According to RPBE ΔSCF on r2SCAN+rVV10 geometries, a surface Co atom (bonded to 9 Co, and to Al of the adsorbate; level with the adsorbate-free surface's top heavy atom) beside intact adsorbed AlMe2Cl on bare Co(0001) (coverage 1.19 per nm²) (remark: its lab check passed, but had no case like this; partly dissociated, with a bond stretched by over 18%; its calibration, in a metal, may not carry over; at best metastable, as a reacted form is lower; about the mean of a spin-split line) has a core-level Co 2p3/2 binding energy (from the Fermi level, calibrated to one measured line) of 778.18 eV.

According to r2SCAN ΔSCF on r2SCAN+rVV10 geometries, a Co atom (in C11H10Co2O5; bonded to 5 C and Co, and to Ti of the surface) of the adsorbed product of the step CCTBA → CO* + C11H10Co2O5* (CCTBA dissociates at its Co-C bond) on pristine TiN (100) facet (θ = 0.86 nm⁻²) (remark: its lab check passed, but had no case like this; its calibration, in a metal, may not carry over; the product may have lower forms; less sure for a transition metal in a compound) has a core-level Co 2p3/2 binding energy (from the Fermi level, calibrated to one measured line) of 780.10 eV.

According to HSE06 ΔSCF on r2SCAN+rVV10 geometries, a Co atom (bonded to 7 C) of intact adsorbed CoCp(CO)2 on ZrO2(-111) (monoclinic, hydroxylated, bridging OH at 4.5 nm⁻²) (θ = 0.75 nm⁻²) (remark: its lab check passed, but had no case like this; its calibration, in a metal, may not carry over; less sure for a transition metal in a compound) has a core-level Co 2p3/2 binding energy (from the vacuum level of the adsorbate-free surface, calibrated to one measured line) of 786.15 eV.

According to PBEsol ΔSCF on r2SCAN+rVV10 geometries, a Co atom (in C12H10Co2O6; bonded to 6 C and Co) of reacted dicobalt hexacarbonyl tert-butylacetylene (rearranged) on Mo(110) slab with a p(2×1) array of O adatoms in threefold-coordinated hollows (½ monolayer) (θ = 0.55 nm⁻²) (remark: its lab check passed, but had no case like this; its calibration, in a metal, may not carry over; other products may be lower; less sure for a transition metal in a compound) has a core-level Co 2p3/2 binding energy (from the Fermi level, calibrated to one measured line) of 780.53 eV.

According to PBEsol ΔSCF on r2SCAN+rVV10 geometries, a Co atom (bonded to 4 C and Co, and to 2 Al of the surface) of intact adsorbed dicobalt hexacarbonyl tert-butylacetylene on bare RuAl(110) (coverage 1.00 per nm²) (remark: its lab check passed, but had no case like this; partly dissociated, with a bond stretched by over 18%; its calibration, in a metal, may not carry over; at best metastable, as a reacted form is lower; less sure for a transition metal in a compound) has a core-level Co 2p3/2 binding energy (from the Fermi level, calibrated to one measured line) of 778.94 eV.

According to PBEsol ΔSCF on r2SCAN+rVV10 geometries, a surface Co atom (bonded to 7 Si, and to O and Ru of the adsorbate; 0.7 Å below the adsorbate-free surface's top heavy atom) beside reacted RuO4 (split into O3Ru (on Co and Si) and O (on Co and Si)) on bare CoSi2(111) slab whose topmost trilayer is Si–Co–Si (θ = 0.91 nm⁻²) (remark: its lab check passed, but had no case like this; its calibration, in a metal, may not carry over; other products may be lower) has a core-level Co 2p3/2 binding energy (from the Fermi level, calibrated to one measured line) of 778.15 eV.